Calculated properties

Within WC, Ba substituting for Ca in SrCaPd4Sn2 in P-6m2 (1 in 4) is found to have a density of states within about 0.4 eV of the Fermi level of 0.509 states/eV per atom.

Within HISS, a two-dimensional (2D) nanosheet of CoC₄N₂H₄Cl₂ in No. 65 (3-layer) is found to have a theoretical band gap of 3.11 eV.